First-principles data

According to r2SCAN+D3(BJ), Pd2Te2I3Br (space group Pm) (remark: doubtful: the cell and its end members may not have kept one structure) has a mixing energy relative to PdTeI2 and PdTeBr2 in the P21/m structure of 5.086 meV/atom.